compound & system & theory & remark & length of the shortest silicon–nickel bond [Å] & Si-Ni bond length (max) [Å] & d_Si-Si [Å] & r(Si_surf–F_ads) [Å] \\
\hline
pristine NiSi(010) in the Pnma setting with b as the smallest lattice parameter & surface Si atom (bonded to 4 Ni and Si, and to F of the adsorbate; 0.1 Å above the adsorbate-free surface's top heavy atom; one of 2 alike) beside intact adsorbed MoF6, adsorption density 0.89 nm⁻² & r2SCAN+rVV10 & the thin slab distorts; the surface is metastable, as it has a lower form; partly dissociated, with a bond stretched by over 18%; at best metastable, as a reacted form is lower & 2.25 & 2.39 & 2.49 & 1.67 \\